Calculated properties

Formula, Symmetry, Case, Theory, Remark, Magnetic moment [μ_B/atom]
Au1 C2 U1, "P4/nmm, no. 129", -, PBEsol+SOC, -, 0.3
Mn3Sn, P63/mmc, at 4 GPa, r²SCAN, -, 2.7
Co1 Ir9 Ru2, "P4/mmm, no. 123", (100) plane strained biaxially by -0.5%, PBEsol, doubtful, 0.0
C4H12Br4FeP, F-43m, "+2% biaxial strain in the (001) plane, other dimensions held", LDA, -, 0.2